Calculated properties

amorphous SiO2 with 2.1 OSiMe3 and 2.1 OH per nm², C atom (in C2H4O2; bonded to 3 H and C) of reacted acetic acid (turned into C3H7O2 (with CH3 from the slab, on Si)), at a coverage of 0.69/nm² / PBEsol ΔSCF on r2SCAN+rVV10 geometries (remark: not checked against measurements; one small patch, and a learned potential made the glass; the surface is metastable, as it has a lower form; other products may be lower) / core-level C 1s binding-energy shift (relative to C bonded to 3 H and C in gaseous AcOH) -1.90 eV
uncovered (110) face of molybdenum, C atom (in C2H6N; bonded to 3 H and N; one of 2 alike) of the adsorbed product of the step Ti(NMe2)4 → Ti(NMe2)3* + NMe2*, at a coverage of 0.89/nm² / PBEsol ΔSCF on r2SCAN+rVV10 geometries (remark: not checked against measurements; the product may have lower forms) / core-level C 1s binding-energy shift (relative to C bonded to 3 H and N in gaseous Ti(NMe2)4, after adding the adsorbate-free surface's work function) -0.72 eV